The Si_Zr defect in m-zirconium dioxide (charge +1, spin 1/2, about C1 symmetry, nucleus: Zr with 7 O at 2.03 to 2.29 Å, 2.12 Å from the atom with the most spin) was studied in PBEsol on HSE06 geometries (remark: the isotropic part lacks core polarization), where its axial hyperfine parameter b of ⁹¹Zr (defined by A∥ = a + 2b) equals 0.42 MHz.